Simulation summary

formula; case; method; remark; mean ICOHP of the intact back bonds to Cu before the modification (surface Cu bonded to 1 Cl of the added atoms) [eV]; mean ICOHP of the intact back bonds to Cu after the modification (surface Cu bonded to 1 Cl of the added atoms) [eV]
Cu(111) slab, initially bare, with Cl surface coverage of 13.7 atoms per square nanometre; 0.66 nm² supercell; r2SCAN+rVV10; "a rebuilt layer, which a real surface needn't reach; from a provisional projection"; -0.84; -0.83